Simulation summary

Task: estimate the DFT-r2SCAN result for Sc2In4O9 [P-3c1].
Answer: E_form -2.5 eV/atom

Task: estimate the r2SCAN+rVV10 result for Li2SnSe3 [Cc].
Answer: shear modulus μ 12 GPa and tensile modulus 33 GPa

Task: estimate the r2SCAN+rVV10 result for LiBiF4 [I4_1/a].
Answer: B0 82 GPa

Q: What does DFT-r2SCAN give for a (010)-oriented surface of base-centered orthorhombic (BCO) TiNi (remark: on (010), with the saddle 0.40 eV below the gas)?
A: The dissociative adsorption barrier of gas-phase NH3 (r2SCAN) is 0.00 eV.

Task: estimate the r2SCAN+rVV10 result for Ni2ZnB [C2/m].
Answer: elongation of the equilibrium morphology 1.06, equilibrium crystal shape (ECS) flatness 1.05, Wulff area ratio A_{hkl}/A_total for the dominant form 19 %, surface energy weighted by Wulff facet area fractions 2.237 J m-2, 5 nm particle formation energy -0.119 eV/atom and particle sphericity from the Wulff construction 0.95

Task: estimate the r2SCAN+rVV10 result for HgCdOSe [Pca21].
Answer: elongation of the equilibrium morphology 1.04, equilibrium crystal shape (ECS) flatness 1.322, Wulff area ratio A_{hkl}/A_total for the dominant form 28 %, surface energy weighted by Wulff facet area fractions 0.53 J m-2, 5 nm particle formation energy -0.549 eV/atom and particle sphericity from the Wulff construction 0.92

Q: What does r2SCAN+rVV10 give for Ga2SbAs [I-42d]?
A: The shear modulus μ is 41 GPa and the tensile modulus is 101 GPa.

Task: estimate the DFT-r2SCAN result for the (001) surface of TbTiGe [I4/mmm].
Answer: surface formation energy 0.9 J m-2

Task: estimate the the study of doping limits (r2SCAN, against HSE06's band edges) result for Sr4HfO6 [R-3c].
Answer: n-type dopability limit below the conduction-band minimum (CBM) 0.82 eV and VBM-referenced Fermi energy at the hole-doping limit 1.39 eV

Q: What does the study of a defect (r2SCAN, against HSE06's band edges) give for Fe at an interstitial site in Cu2BeSnSe4 [I-4]?
A: The defect formation energy (DFE) with EF at the center of the band gap, under defect-favoring growth conditions is 2.09 eV and the midgap interstitial formation energy E_form relative to the elemental phase is 1.76 eV.

Task: estimate the r2SCAN+rVV10 result for a neutral Bi vacancy in BiAs [R3m].
Answer: total magnetic moment difference (cell with one vacancy minus perfect cell) 0.54 μ_B

Task: estimate the DFT-r2SCAN result for LiCaBi [Pnma].
Answer: mean atomic volume 26 A^3/atom

Q: What does r2SCAN, quasi-harmonic to first order give for MgTi4N5 [I4/m]?
A: The αV/3 at 300 K (r2SCAN) is 7.8 ×10⁻⁶ K⁻¹, the mean linear CTE (300–1000 K, r2SCAN) is 9.6 ×10⁻⁶ K⁻¹, the mode-averaged Grüneisen parameter at 300 K calculated with the r²SCAN functional is 1.93 and the constant-volume thermal pressure coefficient at 300 K from the r2SCAN functional is 6.15 MPa/K.

Q: What does DFT-r2SCAN give for Li3Al2VO6 [C2/m]?
A: The mass per unit volume is 3.67 g/cc, the ΔE vs. competing phases is 40 meV atom⁻¹ and the E_coh is 5.60 eV/atom.

Task: estimate the DFT-r2SCAN result for Be at an interstitial site in Ti3Ga2N [P4_132].
Answer: binding energy Eb of one inserted Be atom -2.42 eV, relaxation volume Ω_rel of an interstitial beryllium atom 10.5 Å3 and change in total magnetization of the cell upon insertion of one Be atom 0.00 μ_B

Q: What does DFT-r2SCAN give for a (101)-oriented surface of BaSrTi2O6 [P4/mmm]?
A: The surface formation energy is 1.2 J m-2.